First-principles data

crystal & space group & case & method & remark & result \\
\hline
cleavage of the Si–Sn bond by aqueous HF$_{2}$⁻ in the SiF$_{3}$-SnH$_{3}$ cluster model of SiGeSn & - & explicit solvation by 3 further H2O, 1 mol dm⁻³ etchant, by an associative mechanism & PBE0-D3(BJ)/SMD//B3LYP-D4 & this method missed its lab check; the change with temperature is unreliable; rough, as its top isn't a saddle & log10 of the Eyring rate per bond in s⁻¹ (80 °C, 1 mol/L of etchant) 7.4 \\
a-InGaZnO$_{4}$ at a low density of 4.75 g/cm³ & - & O atom (bonded to 1 In and 2 Ga; 2.71 Å from the defect) at interstitial H (charge -1; as a hydroxyl; nearest metals Zn at 2.3 Å, Ga at 2.3 Å, In at 2.6 Å, In at 2.8 Å and In at 2.8 Å) & LAK on r²SCAN geometries & such values missed their lab check; a learned potential made the glass; it may ionize in a larger cell; metals trap two of the electrons, and in HSE06 such forms are almost never as stable as charge +1; includes a lasting rearrangement of the glass & quadrupole coupling C_Q of ¹⁷O 5.10 MHz \\
reaction step Ta(NH$_{3}$)F$_{5}$(ad) → Ta(NH$_{2}$)(HF)F$_{4}$(ad) over ε-TaN(10-11) with nitrogen termination & - & - & r²SCAN+rVV10//rev-vdW-DF2 & this method puts whole depositions too far uphill & reaction energy (each species adsorbed separately) 1.14 eV \\
zinc-blende GeSi & F-43m & Be$_\text{Ge}$, ordered approximant, net defect charge -2 e, 1×10²⁶ defects/m³, e-ph scattering omitted & PBEsol (partly with r²SCAN force constants) + T-matrix and Boltzmann transport & the same calculation in r2SCAN missed its lab check on dopants that give free carriers; from a small supercell, whose images affect the defect strongly; the real, disordered material conducts heat much less well & reduction of the lattice thermal conductivity at 300 K 36 %; added thermal resistivity at 300 K 5.3 m K/kW \\
SiBr3I adsorbed on Si-terminated Mo3Si(110) & - & - & rev-vdW-DF2 & this method missed its lab check on binding energies & harmonic free energy of adsorption at 10 Pa (200 °C) 0.42 eV; harmonic free energy of adsorption at 10 Pa (300 °C) 0.68 eV; harmonic free energy of adsorption at 10 Pa (400 °C) 0.94 eV \\
O-covered Mo(110) (0.50 ML, threefold sites, 2×1) & - & surface O atom (bonded to 3 Mo, and to Mo of the adsorbate; 0.1 Å above the adsorbate-free surface's top heavy atom) beside intact adsorbed MoO2Cl2, θ = 0.89 nm⁻² & r²SCAN ΔSCF on r²SCAN+rVV10 geometries & its lab check passed, but had no case like this; partly dissociated, with a bond stretched by over 18% & core-level O 1s binding energy (from the Fermi level, calibrated to one measured line) 530.79 eV \\
4H-carborundum & P6$_{3}$mc & N hopping between interstitial positions, path: the lowest for long-range travel within one plane, charge -1 & HSE06 & a rival form or path lies close; not checked against measurements & lowest principal value of the saddle's elastic dipole less the ground state's orientation average (positive if it expands the crystal) -11.5 eV; middle principal value of the saddle's elastic dipole less the ground state's orientation average (positive if it expands the crystal) 2.9 eV; highest principal value of the saddle's elastic dipole less the ground state's orientation average (positive if it expands the crystal) 13.7 eV \\
HfCp(NMe2)3 adsorbed on α-cristobalite SiO2(101) with 2.4 OSiMe3 and 2.4 OH per nm² & - & 0.61 intact molecules per nm² & RPBE-D3//r²SCAN+rVV10 & not checked against measurements; distant slab atoms move, so it may depend on the cell's size; one of several forms of this termination & adsorption energy (negative if bound) -0.71 eV \\
NH$_{3}$* + F* → NH$_{2}$* + HF* on Ru(0001) & - & - & harmonic transition-state theory on RPBE//rev-vdW-DF2 & - & log10 of the backward rate constant in s⁻¹ (300 °C, per site at unit coverages) 9.6 \\
substitutional fluorine impurity (F_O) in an amorphous oxide of Ga and Zn in the atomic ratio 1:5 & - & n-type limit (E$_{F}$ at the CBM), chemical potentials set by ½F$_{2}$ and ½O$_{2}$, original first shell of the O site: Ga at 1.81 Å, Zn at 1.86 and 1.92 Å & HSE06 & a learned potential made the glass; not checked against measurements; one site in one model & formation energy (charge +1) -0.71 eV \\
the reaction C2H5* → C2H4* + H* on N/Ti-terminated TiN(100) & - & - & optB88-vdW//rev-vdW-DF2 & not checked against measurements & reaction energy (each species adsorbed separately) 0.86 eV \\
CH$_{3}$(ads) on RhAl(110), mixed Al–Rh termination & - & 1.01 nm² of surface per periodic cell & rev-vdW-DF2 & not checked against measurements; a forced packing, past saturation & mean adsorption energy per adsorbate (negative if bound) (11.9 per nm²) -1.29 eV \\
β-Si$_{3}$N$_{4}$(0001) (6.0 NH$_{2}$/nm², 6.0 NH/nm²) & - & C atom (in C7H9Ru; bonded to H, 2 C and Ru; one of 4 alike) of the adsorbed product of the step N-H* + Ru(EtCp)2 → N-Ru(EtCp)* + EtCpH, θ = 0.67 nm⁻² & HSE06 ΔSCF on r²SCAN+rVV10 geometries & its lab check passed, but had no case like this; the product may have lower forms & core-level C 1s binding energy (from the vacuum level of the adsorbate-free surface, calibrated to one measured line) 288.77 eV \\
Al(CH3)Cp adsorbed on Al/Ni-terminated NiAl(110) & - & - & rev-vdW-DF2 & - & shortest bond from adsorbate Al to surface Ni 2.43 Å; shortest bond from adsorbate Al to surface Al 2.85 Å; longest Al-C bond length within the adsorbate 2.54 Å; longest C-C bond length within the adsorbate 1.45 Å \\
reaction Al(acac)Cl2* → Al(acac)Cl* + Cl* on Al-terminated θ-CuAl2(001) & - & acac: acetylacetonate & harmonic transition-state theory on RPBE//rev-vdW-DF2 & the surface itself rearranges & log10 of the backward rate constant in s⁻¹ (300 °C, per site at unit coverages) 9.0 \\
H_i near the a-Al$_{2}$O$_{3}$/a-InGa$_{3}$Zn$_{2}$O$_{8}$ interface & - & on the a-InGa$_{3}$Zn$_{2}$O$_{8}$ side, 1.5 Å from interface 2, bonds: 1 O at charge +1, 1 Al and 1 Zn at charge -1 & TASK & one site in one model; shallow levels aren't counted & stable charge across the gap of amorphous InGa3Zn2O8 1 e \\